## clean Ni(111), ordered monolayer of the carboxylic acid C7H5F9O2 (R-COOH → RCOO* + ½ H2, R = 1H,1H,2H,2H-perfluorohexyl)
r²SCAN+rVV10 on rev-vdW-DF2 geometries results
remark: this kind of calculation missed its lab check
surface coverage that minimizes the energy per molecule (out of 2.4, 2.75 and 3.21): 2.40 molecules/nm²

## clean Ir(111), ordered monolayer of the phosphonic acid C12H27O3P (R-PO(OH)2 → RPO3* + H2, R = dodecyl)
r²SCAN+rVV10 on rev-vdW-DF2 geometries results
remark: this kind of calculation missed its lab check
surface coverage that minimizes the energy per molecule (out of 3.93, 4.49 and 5.24): 4.49 molecules/nm²

## clean W(110), ordered monolayer of the thiol C6HF5S (R-SH → RS* + ½ H2, R = pentafluorophenyl)
optB88-vdW on rev-vdW-DF2 geometries results
remark: this kind of calculation missed its lab check; at one density or more, a packing with broken molecules is lower, so the layer may not last
surface coverage that minimizes the energy per molecule (out of 2.83, 3.54 and 4.04): 2.83 molecules/nm²

## clean Pt(111), ordered monolayer of the carboxylic acid C12H24O2 (R-COOH → RCOO* + ½ H2, R = undecyl)
BEEF-vdW on rev-vdW-DF2 geometries results
remark: this kind of calculation missed its lab check
surface coverage that minimizes the energy per molecule (out of 3.75, 4.28 and 5): 3.75 molecules/nm²

## bare (001) surface of the monoclinic polymorph of HfO<sub>2</sub>, ordered monolayer of the phosphonic acid C6H6F9O3P (R-PO(OH)2 → RPO3H* + H*, R = 1H,1H,2H,2H-perfluorohexyl, H* on a surface anion)
BEEF-vdW on rev-vdW-DF2 geometries results
remark: this kind of calculation missed its lab check; at one density or more, protons moved, so the layer isn't quite the equation's product; at one density or more, includes a rearrangement of the surface
surface coverage that minimizes the energy per molecule (out of 1.9, 2.53 and 3.79): 1.90 molecules/nm²

## bare NiAl(110), ordered monolayer of the alcohol C18H38O (R-OH → RO* + ½ H2, R = octadecyl)
rev-vdW-DF2 results
remark: this kind of calculation missed its lab check
grafting density σ with the lower energy per molecule (tested at 3.46 and 4.33): 4.33 molecules/nm²

## clean Pd(111), ordered monolayer of the amine C10H6F17N (R-NH2 → RNH2*, R = 1H,1H,2H,2H-perfluorodecyl)
r²SCAN+rVV10 on rev-vdW-DF2 geometries results
remark: this kind of calculation missed its lab check; r2SCAN+rVV10's magnetism here may be an artefact
surface coverage that minimizes the energy per molecule (out of 2.54, 3.05 and 3.81): 2.54 molecules/nm²

## clean Rh(111), ordered monolayer of the thiol C12H10S (R-SH → RS* + ½ H2, R = biphenyl-4-yl)
BEEF-vdW on rev-vdW-DF2 geometries results
remark: this kind of calculation missed its lab check
surface coverage that minimizes the energy per molecule (out of 3.22, 4.02 and 4.6): 3.22 molecules/nm²

## bare rutile SnO2(110), ordered monolayer of the thiol C11H25NS (R-SH → RS* + H*, R = 11-aminoundecyl, H* on a surface anion)
rev-vdW-DF2 results
remark: this kind of calculation missed its lab check; sensitive to the slab's thickness
surface coverage that minimizes the energy per molecule (out of 2.33, 3.11 and 4.66): 2.33 molecules/nm²

## bare α-Al2O3(0001), ordered monolayer of the carboxylic acid C12H25NO2 (R-COOH → RCOO* + H*, R = 11-aminoundecyl, H* on a surface anion)
rev-vdW-DF2 results
remark: this kind of calculation missed its lab check
surface coverage that minimizes the energy per molecule (out of 2.56, 3.41 and 5.11): 3.41 molecules/nm²

## pristine (110) face of RuAl, ordered monolayer of the carboxylic acid C7H5F9O2 (R-COOH → RCOO* + ½ H2, R = 1H,1H,2H,2H-perfluorohexyl)
BEEF-vdW on rev-vdW-DF2 geometries results
remark: this kind of calculation missed its lab check; r2SCAN+rVV10's magnetism here may be an artefact
surface coverage that minimizes the energy per molecule (out of 2.28, 2.66 and 3.19): 3.19 molecules/nm²

## clean Ta(110), ordered monolayer of the phosphonic acid C6H6F9O3P (R-PO(OH)2 → RPO3H* + ½ H2, R = 1H,1H,2H,2H-perfluorohexyl)
optB88-vdW on rev-vdW-DF2 geometries results
remark: this kind of calculation missed its lab check
surface coverage that minimizes the energy per molecule (out of 2.61, 3.26 and 3.72): 3.72 molecules/nm²

## pristine (10-10) face of AlN, ordered monolayer of the thiol C11H25NS (R-SH → RS* + H*, R = 11-aminoundecyl, H* on a surface anion)
r²SCAN+rVV10 on rev-vdW-DF2 geometries results
remark: this kind of calculation missed its lab check
surface coverage that minimizes the energy per molecule (out of 2.59, 3.24 and 4.32): 4.32 molecules/nm²

## clean Ag(111), ordered monolayer of the carboxylic acid C7H5F9O2 (R-COOH → RCOO* + ½ H2, R = 1H,1H,2H,2H-perfluorohexyl)
optB88-vdW on rev-vdW-DF2 geometries results
remark: this kind of calculation missed its lab check
surface coverage that minimizes the energy per molecule (out of 2.32, 2.78 and 3.47): 3.47 molecules/nm²

## OH-terminated 4H-SiC(0001), one OH per outermost Si atom, ordered monolayer of the aminosilane C15H36N2Si (O-H* + R-SiMe2(NMe2) → O-SiMe2R* + HNMe2, R = 11-aminoundecyl)
optB88-vdW on rev-vdW-DF2 geometries results
remark: this kind of calculation missed its lab check; on the hexagonally stacked one of this polytype's two terraces
surface coverage that minimizes the energy per molecule (out of 2.04, 2.44 and 3.05): 2.04 molecules/nm²

## bare RuO2(110), ordered monolayer of the phosphonic acid C4H11O3P (R-PO(OH)2 → RPO3H* + H*, R = butyl, H* on a surface anion)
optB88-vdW on rev-vdW-DF2 geometries results
remark: this kind of calculation missed its lab check; r2SCAN+rVV10's magnetism here may be an artefact; at one density or more, not every molecule is bonded to the surface; at one density or more, a proton has passed between the heads, so the equation gives their average form; at one density or more, without spin, though the layer may be magnetic
surface coverage that minimizes the energy per molecule (out of 2.55, 3.4 and 5.1): 2.55 molecules/nm²

## diamond(111), with one H on each top C atom, ordered monolayer of the alkene C12H7F17 (C-H* + R-CH=CH2 → C-CH2CH2R*, R = 1H,1H,2H,2H-perfluorodecyl)
r²SCAN+rVV10 on rev-vdW-DF2 geometries results
remark: this kind of calculation missed its lab check
surface coverage that minimizes the energy per molecule (out of 2.61, 3.04 and 3.65): 3.04 molecules/nm²

## bare Al(111), ordered monolayer of the amine C12H27N (R-NH2 → RNH2*, R = dodecyl)
rev-vdW-DF2 results
remark: this kind of calculation missed its lab check
surface coverage that minimizes the energy per molecule (out of 3.63, 4.15 and 4.84): 3.63 molecules/nm²

## bare θ-TaN(0001), Ta termination, ordered monolayer of the phosphonic acid C8H19O3P (R-PO(OH)2 → RPO3H* + ½ H2, R = octyl)
rev-vdW-DF2 results
remark: this kind of calculation missed its lab check; at one density or more, a head's P has sunk onto the metal, so it's no plain phosphonate; at one density or more, a packing that reacted further is lower, so the layer may not last; at one density or more, a proton has passed between the heads, so the equation gives their average form
surface coverage that minimizes the energy per molecule (out of 3.36, 3.84 and 4.48): 3.84 molecules/nm²

## bare WC(0001), ending in W, ordered monolayer of the phosphonic acid C18H39O3P (R-PO(OH)2 → RPO3H* + ½ H2, R = octadecyl)
r²SCAN+rVV10 on rev-vdW-DF2 geometries results
remark: this kind of calculation missed its lab check
surface coverage that minimizes the energy per molecule (out of 3.42, 3.9 and 4.55): 4.55 molecules/nm²

## bare CoSi2(111), ending in a Si-Co-Si trilayer, ordered monolayer of the carboxylic acid C5H10O2 (R-COOH → RCOO* + ½ H2, R = butyl)
r²SCAN+rVV10 on rev-vdW-DF2 geometries results
remark: this kind of calculation missed its lab check; at one density or more, includes a rearrangement of the surface
surface coverage that minimizes the energy per molecule (out of 3.28, 4.1 and 5.47): 4.10 molecules/nm²

## bare (001) surface of the monoclinic polymorph of ZrO<sub>2</sub>, ordered monolayer of the sulfonic acid C4H10O3S (R-SO3H → RSO3* + H*, R = butyl, H* on a surface anion)
optB88-vdW on rev-vdW-DF2 geometries results
remark: this kind of calculation missed its lab check; at one density or more, includes a rearrangement of the surface
grafting density σ with the lower energy per molecule (tested at 2.48 and 3.73): 2.48 molecules/nm²

## clean Mo(110), ordered monolayer of the phosphonic acid C7H9O3P (R-PO(OH)2 → RPO3H* + ½ H2, R = benzyl)
optB88-vdW on rev-vdW-DF2 geometries results
remark: this kind of calculation missed its lab check
surface coverage that minimizes the energy per molecule (out of 3.58, 4.09 and 4.77): 4.09 molecules/nm²

## pristine (100) face of TiN, ordered monolayer of the phosphonic acid C7H9O3P (R-PO(OH)2 → RPO3H* + ½ H2, R = benzyl)
BEEF-vdW on rev-vdW-DF2 geometries results
remark: this kind of calculation missed its lab check
surface coverage that minimizes the energy per molecule (out of 3.2, 3.74 and 4.48): 3.20 molecules/nm²